compound & space group & system & functional & remark & result \\
\hline
LiNaCs$_{2}$Te$_{2}$ & P$\bar{4}$m2, no. 115 & - & PET-OMat-S+D3(BJ) (machine-learned potential) & - & volume 36.6 Å^3/atom \\
Pb$_{2}$BiLa$_{3}$Sn$_{2}$O$_{12}$ & R3, no. 146 & - & DFT (PBEsol) & doubtful: the cell and its end members may not have kept one structure & ΔE$_{mix}$ vs. R3 SnBi$_{2}$PbO$_{6}$ and R3 SnLa$_{2}$PbO$_{6}$ 4.664 meV atom⁻¹ \\
RbClF & I4/mmm, no. 139 & - & MS-PBEl & doubtful & hole effective mass (harmonic mean over directions) 4.893 m_0 \\
MgCaBa & I4mm, no. 107 & Ag$_{Mg}$, 1 out of 9 & DFT (PBEsol) & - & substitution energy -0.27 eV \\
(100)-oriented Pd$_{3}$Co surface & I4/mmm, no. 139 & 3.8 Å thick film & DFT-LDA & - & calculated E$_{g}$ 0.00 eV \\
(110)-oriented Au$_{3}$TiMg$_{2}$ surface & P4/mmm, no. 123 & 8.9 Å thick film & vdW-DF-C09 & - & electronic density of states near the Fermi level (within about 0.2 eV) 0.648 states/eV per atom; largest single-site spin moment (m$_{max}$) 1.038 Bohr magnetons \\
(100)-oriented Ni$_{4}$Pd$_{3}$Co surface & I4/mmm, no. 139 & 9.2 Å thick film & r2SCAN meta-GGA & - & surface formation energy 2.03 J m⁻² \\
H$_{2}$P$_{2}$ZrO$_{6}$ & - & two-dimensional structure & DFT-LDA & - & electron affinity (EA) 2.67 eV \\
Zr2Ni7 & C2/m & (001) surface, 11.9 Å film & HSE06 hybrid DFT & - & calculated E$_{g}$ 0.00 eV \\
Al$_{3}$Ga$_{3}$P$_{4}$As$_{2}$ & P3m1, no. 156 & neutral v$_{Ga}$ (site 1 of 3), 48-atom simulation cell & DFT-LDA & doubtful: the moment doesn't fit the electron count, so bands are partly filled on this k-mesh & net spin magnetisation per cell 0.822 Bohr magnetons; largest single-site spin moment (m$_{max}$) 0.186 Bohr magnetons \\
GaAl$_{3}$Pd$_{10}$Mg$_{2}$ & Amm2, no. 38 & - & DFT (PBEsol) & - & volume 14.5 Å^3/atom \\
(010)-oriented OsScCa$_{2}$O$_{6}$ surface & P2$_{1}$/c, no. 14 & 5.6 Å thick film & HSE06 hybrid DFT & not the ground state & electron affinity (EA) 3.07 eV \\
5H-AlCaSi & - & Ti$_{Ca}$ (site 3 of 3), 1 out of 15 & r2SCAN meta-GGA & - & electronic density of states near the Fermi level (within about 0.4 eV) 0.326 states/eV per atom \\
Au2Al & I41/amd & neutral H interstitial, 30-atom cell, Au-rich & r2SCAN meta-GGA & - & formation energy 0.93 eV \\
MoWGeSi$_{3}$ & P4/mmm, no. 123 & - & DFT-LDA & - & electronic density of states near the Fermi level (within about 0.4 eV) 0.161 states/eV per atom \\
Zr$_{2}$Y$_{3}$CaN$_{6}$ & C2/m, no. 12 & neutral v$_{N}$ (next to 2 Ca, 3 Y and 1 Zr), pure-element reservoirs, 36-atom supercell & r2SCAN meta-GGA & - & formation energy 3.87 eV \\
SnNi$_{2}$BaSb & P4/nmm, no. 129 & Mg$_{Sn}$, Mg doping level: 10% & rev-vdW-DF2 & - & electronic density of states near the Fermi level (within about 0.4 eV) 0.766 states/eV per atom \\
Nb$_{2}$Zr$_{3}$CN$_{4}$ & Cm, no. 8 & neutral C$_{N}$ (site 1 of 4), 30-atom simulation cell & r2SCAN meta-GGA & - & average displacement of first-nearest-neighbor atoms away from the defect site -0.050 Å; maximum displacement of a host atom from its unrelaxed position 0.107 Å \\
Pt$_{3}$Hf$_{5}$ & P6$_{3}$/mcm, no. 193 & neutral v$_{Pt}$, 32-atom simulation cell & HSE06 hybrid DFT & - & electronic density of states near the Fermi level (within about 0.4 eV) 0.519 states/eV per atom \\
elpasolite AlNaRb$_{2}$F$_{6}$ & Fm$\bar{3}$m, no. 225 & Pb$_{Al}$, 1 out of 4 & BLYP & doubtful: it includes the strain energy of another functional's geometry & substitution energy 7.75 eV \\
(100)-oriented MoW surface & P4/nmm, no. 129 & 4.4 Å thick film & HSE12s & doubtful & electronic density of states near the Fermi level (within about 0.2 eV) 0.755 states/eV per atom \\
GaSc$_{4}$N$_{5}$ & Immm, no. 71 & - & DFT (PBEsol) & - & ΔH$_{f}$ -1.67 eV/atom \\
Al$_{4}$GaN$_{5}$ & Cm, no. 8 & neutral v$_{Ga}$, pure-element reservoirs, 50-atom supercell & DFT-LDA & doubtful: it includes the strain energy of another functional's geometry & formation energy 8.16 eV \\
InPdTi$_{2}$ & P4/mmm, no. 123 & - & r2SCAN meta-GGA & - & electronic density of states near the Fermi level (within about 0.4 eV) 1.109 states/eV per atom \\